DFT results

## gaseous WO2(NMe2)2, name: bis(dimethylamido)dioxotungsten
binary-encounter-Bethe (BEB) theory on Hartree-Fock orbitals with an ωB97M-V threshold results
remark: not checked against measurements; Hartree-Fock's electronic state may differ from DFT's
total electron-impact ionization cross section at 10 eV: 0.251 Å²
total electron-impact ionization cross section at 12 eV: 0.648 Å²
total electron-impact ionization cross section at 15 eV: 1.84 Å²
total electron-impact ionization cross section at 20 eV: 5.90 Å²
total electron-impact ionization cross section at 30 eV: 12.7 Å²
total electron-impact ionization cross section at 50 eV: 18.9 Å²

## an adlayer of NO on Si-terminated PtSi(011) (axes b < a < c), 1.58 nm² cell
rev-vdW-DF2 results
surface work function at 0.6 adsorbates/nm²: 5.31 eV
Bader net charge per adsorbed species (mean) at 0.6/nm²: -1.70 e
surface work function at 2.5 adsorbates/nm²: 5.87 eV
Bader net charge per adsorbed species (mean) at 2.5/nm²: -1.73 e
surface work function at 3.8 adsorbates/nm²: 6.18 eV
Bader net charge per adsorbed species (mean) at 3.8/nm²: -1.70 e

## isolated neutral H–Rb atom pair, spin treatment: unrestricted, state: lowest found
scalar-relativistic PBE0 results
remark: unlike r2SCAN's
Nα − Nβ at R = 0.7 Å: 0.00

## gaseous AsF, name: arsenic monofluoride
ωB97M-V//ωB97X-D3(BJ) results
remark: not checked against measurements
first vertical ionization energy: 9.33 eV
adiabatic IE: 9.23 eV
E(neutral) − E(anion) with both at the neutral equilibrium geometry: 0.91 eV
adiabatic electron affinity Eea: 1.03 eV
anion vertical detachment energy: 1.11 eV

## In2O3 (amorphous), In atom (bonded to 5 O; 3.18 Å from the defect) at an O vacancy (charge +2; the missing O was bonded to 4 In; nearest metals In at 2.0 Å, In at 2.4 Å, In at 2.5 Å, In at 2.7 Å and In at 3.2 Å)
HSE06 on r2SCAN geometries results
remark: such values missed their lab check, which had only other elements; a learned potential made the glass; includes a lasting rearrangement of the glass
¹¹⁵In NQCC (C_Q): 173 MHz

## the gas-phase dissociative ionization e⁻ + Ru(EtCp)2 → Ru(EtCp)⁺ + EtCp + 2 e⁻
PBE0-D3(BJ)//ωB97X-D3(BJ) results
remark: not checked against measurements
Eth (thermochemical, 0 K): 11.35 eV

## e + PtBr → Pt+ + Br- + e (ion-pair production, gas phase)
PBE0-D3(BJ)//ωB97X-D3(BJ) results
remark: not checked against measurements
Eth (thermochemical, 0 K): 8.66 eV

## the gas-phase ion-pair formation e⁻ + HfCl(OH) → HfCl⁺ + OH⁻ + e⁻
r2SCAN-D4//ωB97X-D3(BJ) results
remark: not checked against measurements; the spin-orbit correction may lower a closed shell slightly too much
Eth (thermochemical, 0 K): 11.00 eV

## gas-phase reaction Ge(NHMe)4 → GeH(NHMe)3 + HN=CH2
transition-state theory on ωB97M(2)//PBE0-D3(BJ) results
remark: not checked against measurements
log10 of the high-pressure-limit rate constant in s⁻¹ at 200 °C: -21.9
log10 of the high-pressure-limit rate constant in s⁻¹ at 300 °C: -15.8
log10 of the high-pressure-limit rate constant in s⁻¹ at 400 °C: -11.5

## adsorption structure of H2S on bare, non-hydroxylated β-Si3N4(10-10), non-dissociative adsorption, θ = 0.76 nm⁻²
r2SCAN+rVV10 results
shortest bond length between an S atom of the adsorbate and an Si atom of the surface: 2.37 Å
largest S-H bond length change upon adsorption: 0.010 Å

## elementary step RuI2* → RuI* + I* on the Ru/Si-terminated (110) surface of RuSi in the CsCl structure type
harmonic transition-state theory on optB88-vdW//rev-vdW-DF2 results
remark: the same calculation in rev-vdW-DF2 missed its lab check on barriers
log10 k_fwd (s⁻¹) at 200 °C: 6.1
log10 k_fwd (s⁻¹) at 300 °C: 7.2
log10 k_fwd (s⁻¹) at 400 °C: 8.0
log10 of the reverse rate constant in s⁻¹ at 300 °C, per site at unit coverages: 11.0

## polar orthorhombic HfO2 (space group 29) with cation-site Sc at 12.5% and compensating O vacancies on 3.12% of the O sublattice, (001) film, +2% biaxial strain, Hf28Sc4O62 SQS cell, single domain, axis 1 = long axis, axis 3 ∥ P (fluorite reference)
LDA results
remark: not checked against measurements
elastic stiffness C11: 314 GPa
elastic stiffness C22: 369 GPa
elastic stiffness C33: 357 GPa
elastic stiffness C23: 116 GPa
elastic stiffness C13: 99 GPa
elastic stiffness C12: 105 GPa

## bare cubic TaN(100), distorted, surface Ta atom (bonded to 5 N, and to In of the adsorbate; 0.6 Å below the adsorbate-free surface's top heavy atom) beside reacted InMe3 (split into CH3In (on Ta) and 2 × CH3 (on Ta)), coverage 0.65 per nm²
PBEsol ΔSCF on r2SCAN+rVV10 geometries results
remark: its lab check passed, but had no case like this; the thin slab distorts; the surface is metastable, as it has a lower form; the slab is probably too thin, so it may be 0.4 eV off; other products may be lower
Ta 4f7/2 binding energy shift relative to the substrate peak: -0.28 eV

## fragmentation of adsorbed SiH3OH into SiH3 and OH adspecies on Si-terminated t-WSi2(112)
RPBE//rev-vdW-DF2 results
remark: not checked against measurements
energy change of the surface reaction, each species adsorbed on its own: -1.19 eV

## Li2PdH2 (space group I4/mmm), r2SCAN structure
r2SCAN + SOC results
ρ₀λ product along a (constant mean free path approximation): 25.3 ×10⁻¹⁶ Ω m²
ρ₀λ product along c (constant mean free path approximation): 463 ×10⁻¹⁶ Ω m²
ρ·λ (constant-MFP model, with ρ taken as 3/Tr σ): 36.9 ×10⁻¹⁶ Ω m²

## splitting of surface-bound CH2NH into surface-bound CHNH and one hydrogen adatom on the (001) face of beta-Mo2N terminated by molybdenum and nitrogen
r2SCAN+rVV10//rev-vdW-DF2 results
remark: not checked against measurements
energy change of the surface reaction, each species adsorbed on its own: 0.03 eV

## amorphous InGaZnO4 of low density (4.75 g/cm³), Ga atom (bonded to 4 O; 3.65 Å from the defect) at interstitial H (charge -1; as H on metal; nearest metals In at 1.8 Å, Ga at 2.7 Å, Zn at 2.8 Å, Ga at 3.1 Å and In at 3.3 Å)
r²SCAN results
remark: not checked against measurements; a learned potential made the glass; usually not the lowest form at this charge; without the cell's charged background, about 0.2 eV higher per unit of positive charge; with the core hole its sign may differ
initial-state Ga 1s core-level binding energy shift relative to the Ga average in the defect-free film: 0.14 eV
Ga 1s binding energy shift in the initial-state approximation, relative to the same atom without the defect: 0.04 eV

## amorphous In-Ga-Zn oxide (In:Ga:Zn = 1:2:1), O atom (bonded to 3 Ga; 2.31 Å from the defect) at interstitial H (charge +1; as a hydroxyl; nearest metals In at 2.7 Å, Ga at 2.9 Å, In at 2.9 Å, Ga at 3.2 Å and Ga at 3.3 Å)
r²SCAN results
remark: such values missed their lab check; a learned potential made the glass; includes a lasting rearrangement of the glass
oxygen-17 quadrupolar coupling C_Q: 5.34 MHz
asymmetry parameter of the nuclear quadrupole interaction: 0.30

## P42/nmc tetragonal Hf0.5Zr0.5O2, Mg on 3.12% of cation sites, compensating O vacancies on 1.56% of O sites, polar-phase (111) in-plane lattice, ε∥ = -2%, this phase in its lowest-energy epitaxial orientation, single quasirandom Zr16Hf15MgO63 supercell
HSE06 on r2SCAN+rVV10 geometries results
remark: the same calculation in r2SCAN+rVV10 missed its lab check; the tetragonal cell is distorted, and is tetragonal only on average
film energy relative to the polar orthorhombic phase (Pca2_1) film: 9.9 meV per formula unit

## non-crystalline SiO2 with 4.1 surface OH groups per square nanometer, MoO2Cl2 adsorbed on a full inhibitor layer of butyl(dimethylamino)dimethylsilane (bound by SiMe2(nBu)(NMe2) + H* → SiC6H15* + C2H7N; 2.1 per nm²), supercell area of 1.45 nm²
transition-state theory on optB88-vdW//r2SCAN+rVV10 results
remark: not checked against measurements; one patch of a glass that a learned potential made; the slab has a lower form; with estimated vibrations
base-10 logarithm of the rate constant for desorption of the intact molecule in s⁻¹ at 250 °C: 11.3
base-10 logarithm of the rate constant for desorption of the intact molecule in s⁻¹ at 400 °C: 12.5
base-10 logarithm of the rate constant for desorption of the intact molecule in s⁻¹ at 550 °C: 13.2

## polar orthorhombic Hf0.5Zr0.5O2 (space group 29) with cation-site Ga at 6.25% and compensating O vacancies on 1.56% of the O sublattice, (001) film biaxially strained by -3%, one Hf15Zr15Ga2O63 SQS, P reversal in 32 f.u., lowest path found, path unconstrained
HSE06 on r2SCAN+rVV10 geometries results
computed band-gap energy (at the transition state): 5.2 eV

## BN (space group No. 216), Si on the B site (Si(B)), +1 charge state, excluding phonon scattering by free carriers
PBEsol (partly with r2SCAN force constants) + T-matrix and Boltzmann transport results
remark: the same calculation in r2SCAN missed its lab check on dopants that give free carriers; the defect's scattering is probably a little low
defect density threshold for 10% suppression of κph at T = 300 K: 9.6e+18 cm^-3
defect density threshold for 50% suppression of κph at T = 300 K: 1.9e+20 cm^-3

## aqueous cleavage of the Si-O bond of Si(OSi(OH)3)(OH)2-OSi(OH)3 (a cluster model of SiO2) by OH⁻, 3 extra explicit H2O, [etchant] = 1 M, associative pathway
ωB97M-V/SMD//B3LYP-D4 results
remark: this method missed its lab check
ΔG‡(25 °C, largest rise from reactants or any earlier minimum): 50.9 kJ mol⁻¹
log10 of the Eyring rate constant per bond (s⁻¹) at 25 °C and 1 M etchant: 3.9

## diamond cubic Si, As–Zn complex (As(Si)–Zn(Si)), charge 0, spin 1/2, about Cs symmetry, nucleus: Si with 4 Si at 2.36 to 2.37 Å, 3.83 Å from the atom with the most spin, mean of 2 alike
PBEsol on HSE06 geometries results
remark: the isotropic part lacks core polarization
isotropic hyperfine constant a(²⁹Si): -9.30 MHz
anisotropic ²⁹Si hyperfine constant b (A∥ = a + 2b): -3.59 MHz